formula, space group, case, functional, remark, substitution energy [eV]
Rh3Ga4, R-3m, "Ir substituting for Rh (14-fold site), 1 in 12", DFT-HSE06, -, 0.7
Tl3BS3, P21/m, "Br substituting for S (site 2 of 2), sublattice concentration 1/12", PET-OMat-S (machine-learned potential), doubtful: it includes the strain energy of another functional's geometry, 0.4